## Ga9Ru3La2 in Cmcm, No. 63
r2SCAN meta-GGA results
mean net atomic charge of La from Bader analysis: 1.42 e
mean net atomic charge of Ru from Bader analysis: -0.90 e
mean net atomic charge of Ga from Bader analysis: -0.02 e

## Zn7Ir3 in C2/m, No. 12
r2SCAN meta-GGA results
mean net atomic charge of Ir from Bader analysis: -0.91 e
mean net atomic charge of Zn from Bader analysis: 0.39 e

## NiPbF6 in R-3, No. 148
r²SCAN+U results
mean net atomic charge of Pb from Bader analysis: 2.53 e
mean net atomic charge of Ni from Bader analysis: 1.55 e
mean net atomic charge of F from Bader analysis: -0.68 e

## SnRh3Mg3 in R-3m, No. 166
r2SCAN meta-GGA results
mean net atomic charge of Mg from Bader analysis: 1.57 e
mean net atomic charge of Rh from Bader analysis: -1.63 e
mean net atomic charge of Sn from Bader analysis: 0.20 e

## Au4Ag2Pd in Cmmm, No. 65
r2SCAN meta-GGA results
mean net atomic charge of Pd from Bader analysis: 0.07 e
mean net atomic charge of Ag from Bader analysis: 0.12 e
mean net atomic charge of Au from Bader analysis: -0.07 e

## CoAsO4 in Imma
r²SCAN+U results
mean net atomic charge of Co from Bader analysis: 1.50 e
mean net atomic charge of As from Bader analysis: 2.75 e
mean net atomic charge of O from Bader analysis: -1.06 e

## Zn2PdSr2 in Amm2, No. 38
r2SCAN meta-GGA results
mean net atomic charge of Sr from Bader analysis: 1.29 e
mean net atomic charge of Pd from Bader analysis: -1.23 e
mean net atomic charge of Zn from Bader analysis: -0.68 e

## ZnMgRbF6 in Imma, No. 74
r2SCAN meta-GGA results
mean net atomic charge of Rb from Bader analysis: 0.94 e
mean net atomic charge of Mg from Bader analysis: 1.79 e
mean net atomic charge of Zn from Bader analysis: 1.73 e
mean net atomic charge of F from Bader analysis: -0.74 e

## Y3Si2 in Immm, No. 71
r2SCAN meta-GGA results
mean net atomic charge of Y from Bader analysis: 1.30 e
mean net atomic charge of Si from Bader analysis: -1.95 e

## Bi2AcLi2K in P-3m1, No. 164
r²SCAN+rVV10 results
mean net atomic charge of K from Bader analysis: 0.73 e
mean net atomic charge of Li from Bader analysis: 0.86 e
mean net atomic charge of Ac from Bader analysis: 1.69 e
mean net atomic charge of Bi from Bader analysis: -2.07 e

## Sr2Ca4Bi3F2 in I4/mmm
r²SCAN+rVV10 results
mean net atomic charge of Sr from Bader analysis: 1.39 e
mean net atomic charge of Ca from Bader analysis: 1.38 e
mean net atomic charge of Bi from Bader analysis: -2.14 e
mean net atomic charge of F from Bader analysis: -0.93 e

## Mo2VBaO8 in P-3m1, No. 164
r²SCAN+U results
mean net atomic charge of Ba from Bader analysis: 1.68 e
mean net atomic charge of V from Bader analysis: 1.77 e
mean net atomic charge of Mo from Bader analysis: 2.71 e
mean net atomic charge of O from Bader analysis: -1.11 e

## PdHf3 in P4/mmm, No. 123
r2SCAN meta-GGA results
mean net atomic charge of Hf from Bader analysis: 0.50 e
mean net atomic charge of Pd from Bader analysis: -1.50 e

## In4RhMg in Pmma, No. 51
r2SCAN meta-GGA results
mean net atomic charge of Mg from Bader analysis: 1.44 e
mean net atomic charge of Rh from Bader analysis: -1.28 e
mean net atomic charge of In from Bader analysis: -0.04 e

## BiPt6Mg in P4/mmm, No. 123
r2SCAN meta-GGA results
mean net atomic charge of Mg from Bader analysis: 1.66 e
mean net atomic charge of Pt from Bader analysis: -0.46 e
mean net atomic charge of Bi from Bader analysis: 1.07 e

## Mo2EuGe2N in P4/mmm, No. 123
r2SCAN meta-GGA results
mean net atomic charge of Eu from Bader analysis: 1.37 e
mean net atomic charge of Mo from Bader analysis: 0.82 e
mean net atomic charge of Ge from Bader analysis: -0.75 e
mean net atomic charge of N from Bader analysis: -1.51 e

## MgRh4Zn2Ga in P4/mmm
r2SCAN meta-GGA results
mean net atomic charge of Mg from Bader analysis: 1.60 e
mean net atomic charge of Rh from Bader analysis: -0.76 e
mean net atomic charge of Zn from Bader analysis: 0.40 e
mean net atomic charge of Ga from Bader analysis: 0.62 e

## Sn5Fe3Y2 in C2/m, No. 12
r2SCAN meta-GGA results
mean net atomic charge of Y from Bader analysis: 1.61 e
mean net atomic charge of Fe from Bader analysis: -0.19 e
mean net atomic charge of Sn from Bader analysis: -0.53 e

## Ca3GeSe4 in Pmm2, No. 25
r²SCAN+rVV10 results
mean net atomic charge of Ca from Bader analysis: 1.49 e
mean net atomic charge of Ge from Bader analysis: 0.73 e
mean net atomic charge of Se from Bader analysis: -1.30 e

## CeTh4O10 in R-3m
r2SCAN meta-GGA results
mean net atomic charge of Ce from Bader analysis: 2.40 e
mean net atomic charge of Th from Bader analysis: 2.77 e
mean net atomic charge of O from Bader analysis: -1.35 e

## RbAgPdF5 in Imma
r2SCAN meta-GGA results
mean net atomic charge of Rb from Bader analysis: 0.93 e
mean net atomic charge of Ag from Bader analysis: 1.15 e
mean net atomic charge of Pd from Bader analysis: 1.22 e
mean net atomic charge of F from Bader analysis: -0.66 e

## PtNi2Y5 in I4/mcm, No. 140
r2SCAN meta-GGA results
mean net atomic charge of Y from Bader analysis: 1.38 e
mean net atomic charge of Ni from Bader analysis: -1.89 e
mean net atomic charge of Pt from Bader analysis: -3.09 e

## FeSi-type SnRh
r2SCAN meta-GGA results
mean net atomic charge of Rh from Bader analysis: -0.63 e
mean net atomic charge of Sn from Bader analysis: 0.63 e

## EuK2Si4O10F in P21/m, No. 11
r2SCAN meta-GGA results
mean net atomic charge of K from Bader analysis: 0.89 e
mean net atomic charge of Eu from Bader analysis: 2.22 e
mean net atomic charge of Si from Bader analysis: 3.33 e
mean net atomic charge of O from Bader analysis: -1.65 e
mean net atomic charge of F from Bader analysis: -0.81 e